Simulation summary

Within Stillinger-Weber (force field), rhombohedral Cd4 Se5 Zn1 (R3m, #160) is found to have a volume per atom of 26.6 Å3/atom.